Computed values

According to HISS, the O_i× defect in YSc7 (Fm-3m) (32-atom host supercell) has an average DOS within approximately ±0.4 eV of the Fermi level of 1.256 states/eV per atom.
At the r2SCAN level, Pt2NiCu3 (C2/m) shows a cell length a of 8.617 angstrom, a b lattice parameter of 2.675 angstrom and a c lattice constant of 7.249 angstrom.
According to HSE06, the Se_Te defect (site 2 of 6) in a sheet of Bi5SbS3Te6 (1 out of 12) has a calculated max. energy gap near EF of 1.193 eV and a calculated occupied-unoccupied gap of 1.193 eV.
According to PBEsol+U, the Cr_Cu defect in cuprite (Cu2O) (1 out of 16) has a net magnetic moment of the simulation cell (spin only) of 4.97 μ_B and a largest local magnetic moment (spin contribution) of 3.945 μ_B.